First-principles data

When an inhibitor layer of CF3COOH (bound by CF3COOH + OH* → C2O2F3* + H2O) on OH-terminated amorphous SiO<sub>2</sub> (4.1 OH nm⁻²) (1.45 nm² surface unit cell) is calculated with r²SCAN+rVV10 (remark: this method missed its lab check on layers' densities and losses; one patch of a glass that a learned potential made; the slab has a lower form), the mean reaction energy of the molecules added between 0 and 0.7 per nm² is -0.07 eV, the mean reaction energy of the molecules added between 0.7 and 1.4 per nm² is 0.23 eV, the mean reaction energy of the molecules added between 1.4 and 2.1 per nm² is 0.10 eV, the mean reaction energy of the molecules added between 2.1 and 2.8 per nm² is 0.03 eV, the mean reaction energy of the molecules added between 2.8 and 3.4 per nm² is 0.25 eV and the mean reaction energy of the molecules added between 3.4 and 4.1 per nm² is 0.79 eV.
When an inhibitor layer of acetic acid (bound by AcOH → C2H3O2* + ½ H2) on clean TiN (100) facet (1.78 nm² surface unit cell) is calculated with RPBE//r²SCAN+rVV10 (remark: r2SCAN+rVV10 missed its lab check on layers' densities and losses), the mean reaction energy of the molecules added between 3.9 and 4.5 per nm² is -1.25 eV, the mean reaction energy of the molecules added between 4.5 and 5 per nm² is -1.02 eV, the mean reaction energy of the molecules added between 5 and 5.6 per nm² is -1.20 eV and the mean reaction energy of the molecules added between 5.6 and 6.2 per nm² is 2.23 eV.
When an ordered monolayer of the amine C6H7N (R-NH2 → RNH2*, R = phenyl) on unfunctionalized Cu<sub>2</sub>O(111) is calculated with optB88-vdW on rev-vdW-DF2 geometries (remark: not checked against measurements; a non-stoichiometric surface may be more stable; a small difference, which magnifies errors; at one density or more, not every molecule is bonded to the surface; at one density or more, includes a rearrangement of the surface), the energy change per molecule added on taking the packing density from 3.23 to 4.84 per nm² (negative if energy is released) is -0.7 eV.
When an inhibitor layer of HCOOH (bound by HCOOH → CHO2* + ½ H2) on bare (0001) face of ruthenium (1.57 nm² surface unit cell) is calculated with r²SCAN+rVV10 (remark: this method missed its lab check on layers' densities and losses), the mean reaction energy of the molecules added between 0 and 0.6 per nm² is -1.51 eV, the mean reaction energy of the molecules added between 0.6 and 1.3 per nm² is -1.61 eV, the mean reaction energy of the molecules added between 1.3 and 2.5 per nm² is -1.69 eV, the mean reaction energy of the molecules added between 2.5 and 3.2 per nm² is -1.62 eV, the mean reaction energy of the molecules added between 3.2 and 4.4 per nm² is -1.66 eV and the mean reaction energy of the molecules added between 4.4 and 5.1 per nm² is -1.76 eV.
When an inhibitor layer of (dimethylamino)trimethylsilane (bound by SiMe3(NMe2) → SiC3H9* + C2H6N*) on (2×1)-O/W(110) with 1/2 ML of O at 3-fold sites (1.70 nm² surface unit cell) is calculated with rev-vdW-DF2//r²SCAN+rVV10 (remark: r2SCAN+rVV10 missed its lab check on layers' densities and losses; sensitive to the site), the mean reaction energy of the molecules added between 0 and 0.6 per nm² is -1.70 eV, the mean reaction energy of the molecules added between 0.6 and 1.2 per nm² is -1.44 eV and the mean reaction energy of the molecules added between 1.2 and 1.8 per nm² is -0.31 eV.
We ran rev-vdW-DF2 on an ordered monolayer of the thiol C11H24S (R-SH → RS* + H*, R = undecyl, H* on a surface anion) on pristine α-Al<sub>2</sub>O<sub>3</sub>(0001) (remark: not checked against measurements; a small difference, which magnifies errors) and found that its energy change per molecule added on taking the packing density from 2.56 to 3.41 per nm² (negative if energy is released) is -2.0 eV and its energy change per molecule added on taking the packing density from 3.41 to 5.11 per nm² (negative if energy is released) is -2.2 eV.
When an ordered monolayer of the phosphonic acid C2H7O3P (R-PO(OH)2 → RPO3H* + H*, R = ethyl, H* on a surface anion) on WO<sub>3</sub>(001) (monoclinic, clean surface) is calculated with optB88-vdW on rev-vdW-DF2 geometries (remark: not checked against measurements; a small difference, which magnifies errors; at one density or more, protons moved, so the layer isn't quite the equation's product), the energy change per molecule added on taking the packing density from 1.84 to 3.69 per nm² (negative if energy is released) is -2.3 eV.
When an ordered monolayer of the phosphonic acid C6H7O3P (R-PO(OH)2 → RPO3* + H2, R = phenyl) on bare Cu(111) is calculated with r²SCAN+rVV10 on rev-vdW-DF2 geometries (remark: not checked against measurements; a small difference, which magnifies errors), the energy change per molecule added on taking the packing density from 3.64 to 4.55 per nm² (negative if energy is released) is -3.6 eV.
When an inhibitor layer of 1-hexyne (bound by BuCCH + OH* → C6H9* + H2O) on OH-terminated amorphous HfO<sub>2</sub> (6.7 OH nm⁻²) (1.19 nm² surface unit cell) is calculated with rev-vdW-DF2//r²SCAN+rVV10 (remark: r2SCAN+rVV10 missed its lab check on layers' densities and losses; one patch of a glass that a learned potential made), the mean reaction energy of the molecules added between 0 and 0.8 per nm² is 0.45 eV, the mean reaction energy of the molecules added between 0.8 and 1.7 per nm² is 0.73 eV, the mean reaction energy of the molecules added between 1.7 and 2.5 per nm² is 0.66 eV, the mean reaction energy of the molecules added between 2.5 and 3.3 per nm² is 0.75 eV and the mean reaction energy of the molecules added between 3.3 and 4.2 per nm² is 0.99 eV.
We ran BEEF-vdW on rev-vdW-DF2 geometries on an ordered monolayer of the thiol C2H6S (R-SH → RS* + H*, R = ethyl, H* on a surface anion) on anatase-type TiO<sub>2</sub> with a clean exposed (101) plane (remark: not checked against measurements; a small difference, which magnifies errors; at one density or more, protons moved, so the layer isn't quite the equation's product) and found that its energy change per molecule added on taking the packing density from 2.58 to 3.45 per nm² (negative if energy is released) is -0.5 eV and its energy change per molecule added on taking the packing density from 3.45 to 5.17 per nm² (negative if energy is released) is -0.2 eV.
We ran r²SCAN+rVV10 on rev-vdW-DF2 geometries on an ordered monolayer of the thiol C6HF5S (R-SH → RS* + ½ H2, R = pentafluorophenyl) on bare Au(111) (remark: not checked against measurements; without the metal adatoms that real thiolates bind; without the herringbone reconstruction; a small difference, which magnifies errors) and found that its energy change per molecule added on taking the packing density from 2.75 to 3.43 per nm² (negative if energy is released) is -1.2 eV and its energy change per molecule added on taking the packing density from 3.43 to 3.92 per nm² (negative if energy is released) is 0.1 eV.
We ran ωB97M-V//r²SCAN+rVV10 on an inhibitor layer of benzoic acid (bound by PhCOOH + NH2* → C7H5O2* + NH3) on a-Si<sub>3</sub>N<sub>4</sub> surface bearing 4.3 NH<sub>2</sub> groups and 4.3 NH groups per nm² (1.16 nm² surface unit cell) (remark: r2SCAN+rVV10 missed its lab check on layers' densities and losses; one patch of a glass that a learned potential made; the slab has a lower form) and found that its mean reaction energy of the molecules added between 0 and 0.9 per nm² is -1.01 eV, its mean reaction energy of the molecules added between 0.9 and 1.7 per nm² is -0.85 eV, its mean reaction energy of the molecules added between 1.7 and 2.6 per nm² is -0.90 eV, its mean reaction energy of the molecules added between 2.6 and 3.4 per nm² is -0.95 eV and its mean reaction energy of the molecules added between 3.4 and 4.3 per nm² is -0.74 eV.
We ran rev-vdW-DF2 on an ordered monolayer of the thiol C12H26S (R-SH → RS* + ½ H2, R = dodecyl) on Mo(110) (clean surface) (remark: not checked against measurements; a small difference, which magnifies errors) and found that its energy change per molecule added on taking the packing density from 3.58 to 4.09 per nm² (negative if energy is released) is -3.1 eV and its energy change per molecule added on taking the packing density from 4.09 to 4.77 per nm² (negative if energy is released) is -3.3 eV.
When an ordered monolayer of the alkyne C8H6 (Si-H* + R-C≡CH → Si-CH=CHR*, R = phenyl) on hydrogen-terminated silicon (111) surface with a single hydrogen atom on every outermost silicon atom is calculated with rev-vdW-DF2 (remark: not checked against measurements; a small difference, which magnifies errors), the energy change per molecule added on taking the packing density from 3.13 to 3.91 per nm² (negative if energy is released) is -2.9 eV and the energy change per molecule added on taking the packing density from 3.91 to 5.21 per nm² (negative if energy is released) is -1.8 eV.